When MgHg3ZnTe5 (R3m, rhombohedral) (at p = 6 GPa) is calculated with r2SCAN (remark: without LO-TO splitting), the highest Γ-point phonon frequency is 311 1/cm.
We ran r2SCAN on CuMnAs (P4/nmm, tetragonal) (-2% equibiaxial strain in (001)) (remark: not the ground state; doubtful: it relaxed to a cell whose proportions differ from the given one's by over 8%) and found that its net magnetic moment μ is 1.44 μB/atom.
When Sr2PtH4 (I4/mmm, tetragonal) (+2% biaxial strain parallel to (001), zero out-of-plane strain) is calculated with SevenNet-l3i5 (machine-learned potential) (remark: without LO-TO splitting), the highest Γ-point phonon frequency is 2083 1/cm.
When H4SnNCl3 (R3) is calculated with HSE06, the theoretical band gap E_g is 3.53 eV.